Calculated properties

Q: What does r²SCAN give for Fe5Ga4Mn (space group Pmmm)?
A: The maximum local moment m_max is 3.54 μ_B, the net magnetization is 0.00 T, the Fermi-level spin polarization magnitude is 0.00 % and the energy gain of the FM state over the most stable alternative spin configuration is -60 meV per magnetic atom.

Q: What does r²SCAN give for GeHfTa (space group Pnma)?
A: The particle elongation (Gibbs–Wulff construction) is 1, the flatness of the equilibrium crystal habit is 1.046, the Wulff area ratio A_{hkl}/A_total for the dominant form is 29 %, the weighted surface energy γ̄ (Wulff shape) is 2.28 J m⁻², the energy of formation of a 5 nm nanocrystal is -0.316 eV/atom and the sphericity (Wulff construction) is 0.95.

Q: What does a fit to the RPA's screening (on r2SCAN's bands) give for PtSbSi (space group Pbca)?
A: The inverse screening length is 1.33 Å⁻¹.

Task: estimate the r²SCAN result for the N4O2Zr9(310) surface (space group C2/m).
Answer: WF 2.83 eV

Q: What does HSE06 give for MgO3Sn2 (space group Pnma)?
A: The theoretical electronic band gap is 1.68 eV.

Q: What does r²SCAN give for C2TiV3 (space group Cm) (spin-paired calculation)?
A: The average volume per atom is 11.3 Å³ per atom.

Q: What does HSE06 with spin-orbit coupling give for Sb4SeTe5 (space group Cm)?
A: The SOC-induced band gap narrowing (HSE06) is 0.38 eV.

Q: What does r2SCAN+rVV10 give for Ag2PbSSe2 (space group Cmc2_1)?
A: The average volume per atom is 27.1 Å³ per atom.

Task: estimate the r2SCAN+rVV10 result for Cl4CuLi (space group P2_1/c).
Answer: net spin moment 0.00 μB per atom

Q: What does r²SCAN give for SrIn2O4 (space group Pnma)?
A: The ΔE_f is -2.24 eV/atom.

Task: estimate the r²SCAN result for the (010) surface of SrNb2O4 (space group Pbcm).
Answer: specific surface energy 1.17 J m⁻²

Q: What does PBEsol give for MoP4 (space group C2/c)?
A: The density is 4.59 g/cc, the decomposition energy (negative if stable) is -38 meV atom⁻¹ and the total density of states (TDOS) at E_F is 0.08 per eV per atom.

Task: estimate the r²SCAN result for marcasite-type FeP2 (space group Pnnm).
Answer: density 5.19 g/cc, decomposition energy (negative if stable) -37 meV atom⁻¹ and cohesive energy per atom 4.25 eV/atom
In the lab, FeP2 (Pnnm) shows a density of 5.12 g/cm³ (X-ray).

Task: estimate the r2SCAN+D4 result for Cl3NW (space group P-1).
Answer: net spin moment 0.00 μB per atom

Q: What does r²SCAN give for Gd3Ni2Si2N3 (space group I4/mmm)?
A: The bulk modulus K is 162 GPa.

Task: estimate the r2SCAN+rVV10 result for O12Tm4Zr3 (space group P-1).
Answer: density 7.88 g/cc and decomposition energy (negative if stable) -31 meV atom⁻¹